Computed values

crystal & symmetry & functional & mean Bader effective charge Q$_{B}$ of Sr [e] & mean Bader effective charge Q$_{B}$ of La [e] & mean Bader effective charge Q$_{B}$ of Bi [e] \\
\hline
SrLa$_{4}$Bi$_{5}$ & #71 & r2SCAN+rVV10 & 1.38 & 1.55 & -1.51 \\